- YbPdPb in P-62m, (10-10) surface, 13.5 Å film: BEEF-vdW electron work function 3.51 eV
- zeta-V₄C₃: r2SCAN calculated bandgap energy 0.00 eV
- L12 TiAl₃ in #221, Al-site In (InAl), 1 of 24 replaced: rVV10 density of states within about 0.4 eV of the Fermi energy 0.564 states/eV per atom
- Ba₃SnS₄ in #25, neutral missing S atom (VS) (next to 5 Ba and 1 Sn), 32 atoms per supercell: HSE06 calculated largest gap near E_F 1.053 eV, calculated E_gap (HOMO-LUMO) 0.188 eV